First-principles data

According to r2SCAN+rVV10, Cu2Bi2CaO4Se2 [I4/mmm] has an occupation n_2p per O atom of 5.0, an EF-referenced center of mass of the occupied O 2p partial DOS of -2.08 eV, an occupation n_4p per Se atom of 4.7 and an EF-referenced center of mass of the occupied Se 4p partial DOS of -3.10 eV.
At the r2SCAN meta-GGA level, Mg3Y2La [P4/mmm] shows an occupation n_5d per La atom of 2.8, an EF-referenced center of mass of the occupied La 5d partial DOS of -1.08 eV, an occupation n_4f per La atom of 0.1, an EF-referenced center of mass of the occupied La 4f partial DOS of -0.60 eV, an occupation n_4d per Y atom of 2.4 and an EF-referenced center of mass of the occupied Y 4d partial DOS of -1.07 eV.
According to r2SCAN+rVV10, ScPdBaTe3 [P21/m] has an occupation n_5s per Te atom of 1.8, an EF-referenced center of mass of the occupied Te 5s partial DOS of -11.00 eV, an occupation n_5p per Te atom of 4.8 and an EF-referenced center of mass of the occupied Te 5p partial DOS of -2.61 eV.
According to r2SCAN+U, CuMnSe2O8 [C2/m] has an occupation n_2p per O atom of 4.9 and a VBM-referenced center of mass of the occupied O 2p partial DOS of -3.52 eV.
At the r2SCAN meta-GGA level, La7Co2In3 [Cmmm] shows an occupation n_5s per In atom of 1.2, an EF-referenced center of mass of the occupied In 5s partial DOS of -5.11 eV, an occupation n_5p per In atom of 2.2 and an EF-referenced center of mass of the occupied In 5p partial DOS of -1.19 eV.
According to r2SCAN+rVV10, AuGdEuTe3 [P21/m] has an occupation n_5d per Au atom of 9.7, an EF-referenced center of mass of the occupied Au 5d partial DOS of -4.79 eV, an occupation n_5s per Te atom of 1.7, an EF-referenced center of mass of the occupied Te 5s partial DOS of -11.69 eV, an occupation n_5p per Te atom of 4.5 and an EF-referenced center of mass of the occupied Te 5p partial DOS of -3.13 eV.
At the r2SCAN meta-GGA level, Sn4RhCoCa2 [Amm2] shows an occupation n_3d per Co atom of 8.1, an EF-referenced center of mass of the occupied Co 3d partial DOS of -1.41 eV, an occupation n_4d per Rh atom of 8.6, an EF-referenced center of mass of the occupied Rh 4d partial DOS of -2.53 eV, an occupation n_5s per Sn atom of 1.5 and an EF-referenced center of mass of the occupied Sn 5s partial DOS of -7.62 eV.
According to r2SCAN meta-GGA, WAl2Sr3O9 [P-3m1] has an occupation n_3p per Al atom of 0.7, a VBM-referenced center of mass of the occupied Al 3p partial DOS of -4.33 eV, an occupation n_5d per W atom of 3.1, a VBM-referenced center of mass of the occupied W 5d partial DOS of -5.30 eV, an occupation n_2p per O atom of 5.1 and a VBM-referenced center of mass of the occupied O 2p partial DOS of -2.84 eV.
At the r2SCAN meta-GGA level, La2Mg4CoPt [Amm2] shows an occupation n_5d per La atom of 2.8, an EF-referenced center of mass of the occupied La 5d partial DOS of -1.87 eV, an occupation n_4f per La atom of 0.2, an EF-referenced center of mass of the occupied La 4f partial DOS of -1.47 eV, an occupation n_3d per Co atom of 7.9 and an EF-referenced center of mass of the occupied Co 3d partial DOS of -2.14 eV.
According to r2SCAN meta-GGA, ZnRhNiHf [I-4m2] has an occupation n_5d per Hf atom of 3.2, an EF-referenced center of mass of the occupied Hf 5d partial DOS of -3.01 eV, an occupation n_3d per Ni atom of 8.9, an EF-referenced center of mass of the occupied Ni 3d partial DOS of -2.13 eV, an occupation n_4d per Rh atom of 8.4 and an EF-referenced center of mass of the occupied Rh 4d partial DOS of -2.99 eV.
At the r2SCAN+rVV10 level, C5H3ClCuNS [P21/c] shows an occupation n_3d per Cu atom of 9.7, a VBM-referenced center of mass of the occupied Cu 3d partial DOS of -1.71 eV, an occupation n_2p per C atom of 2.4, a VBM-referenced center of mass of the occupied C 2p partial DOS of -6.44 eV, an occupation n_2p per N atom of 3.2 and a VBM-referenced center of mass of the occupied N 2p partial DOS of -5.98 eV.
According to r2SCAN meta-GGA, Al2Fe3W2 [R3m] has an occupation n_5d per W atom of 4.9, a VBM-referenced center of mass of the occupied W 5d partial DOS of -2.77 eV, an occupation n_3d per Fe atom of 7.0, a VBM-referenced center of mass of the occupied Fe 3d partial DOS of -1.68 eV, an occupation n_3p per Al atom of 2.4 and a VBM-referenced center of mass of the occupied Al 3p partial DOS of -3.11 eV.
According to r2SCAN meta-GGA, Al2ZnAu2Ca [P-3m1] has an occupation n_5d per Au atom of 9.6, an EF-referenced center of mass of the occupied Au 5d partial DOS of -5.71 eV, an occupation n_3d per Zn atom of 10, an EF-referenced center of mass of the occupied Zn 3d partial DOS of -8.06 eV, an occupation n_3p per Al atom of 2.8 and an EF-referenced center of mass of the occupied Al 3p partial DOS of -3.53 eV.
At the r2SCAN meta-GGA level, Al3Zn2Ca [P6/mmm] shows an occupation n_3d per Zn atom of 9.9, an EF-referenced center of mass of the occupied Zn 3d partial DOS of -8.11 eV, an occupation n_3p per Al atom of 2.9 and an EF-referenced center of mass of the occupied Al 3p partial DOS of -3.68 eV.
At the r2SCAN meta-GGA level, In3AgCu2La3 [P-62m] shows an occupation n_5d per La atom of 2.2, an EF-referenced center of mass of the occupied La 5d partial DOS of -1.96 eV, an occupation n_4f per La atom of 0.2, an EF-referenced center of mass of the occupied La 4f partial DOS of -1.38 eV, an occupation n_3d per Cu atom of 9.7 and an EF-referenced center of mass of the occupied Cu 3d partial DOS of -3.17 eV.
At the r2SCAN meta-GGA level, FeScGe [P-62m] shows an occupation n_3d per Sc atom of 1.9, an EF-referenced center of mass of the occupied Sc 3d partial DOS of -1.93 eV, an occupation n_3d per Fe atom of 6.7, an EF-referenced center of mass of the occupied Fe 3d partial DOS of -2.64 eV, an occupation n_4s per Ge atom of 1.4 and an EF-referenced center of mass of the occupied Ge 4s partial DOS of -9.09 eV.